Fe4Co2GaBi2 (space group Cmcm) | r2SCAN meta-GGA | D_calc 9.24 g/cc | decomposition energy ΔE_d (compound minus competing phases) 272 meV per atom | cohesive energy per atom 3.82 eV atom⁻¹ | DOS(E_F) 0.43 per eV per atom
GaH3Rb (space group P21/c, No. 14) | r2SCAN meta-GGA | D_calc 2.81 g/cc | decomposition energy ΔE_d (compound minus competing phases) 12 meV per atom | cohesive energy per atom 2.39 eV atom⁻¹